LDA predicts that S2Sc2Se in No. 166 has a bulk modulus B0 of 43 GPa.
PBEsol gives H4NiRb2 in No. 139 a bulk modulus B0 of 15 GPa.
r2SCAN gives Ag2Bi4Mg2Sr3 in No. 164 a bulk modulus B0 of 40 GPa.
PBEsol predicts that IrMgRuTa in No. 216 has a bulk modulus B0 of 235 GPa.
PBEsol gives AgAuSn in No. 216 a bulk modulus B0 of 90 GPa.
MACE-MPA-0 (machine-learned potential) gives SrLiSb in P63/mmc a bulk modulus B0 of 37 GPa.
PBEsol gives ordered SrAgP0.5Sb0.5 in No. 187 a bulk modulus B0 of 54 GPa.
PET-OMat-S (machine-learned potential) gives Ge2Ni2PtW in No. 99 a bulk modulus B0 of 190 GPa.
SevenNet-l3i5 (machine-learned potential) predicts that BaPbZr2O6 in Amm2 has a bulk modulus B0 of 122 GPa.
MACE-MPA-0 (machine-learned potential) predicts that Cu7Pd2Sn3 in No. 44 has a bulk modulus B0 of 119 GPa.
PBEsol predicts that Cd3Mg3S4Se2 in No. 156 has a bulk modulus B0 of 56 GPa.
r2SCAN gives AlCuSiTe4 in No. 82 a bulk modulus B0 of 36 GPa.